r2SCAN+U run on monoclinic Fe5Li5Ni2O12 (C2) finished: volume per atom = 9.0 A^3/atom
r2SCAN0 run on tetragonal CrMg31O32 (P4/mmm) finished: volume per atom = 9.2 A^3/atom
r2SCAN meta-GGA run on Ba2NiScPO3 (P4/nmm) finished: volume per atom = 17.2 A^3/atom
r2SCAN meta-GGA run on Hf15SiO32 (Im-3m) finished: volume per atom = 10.5 A^3/atom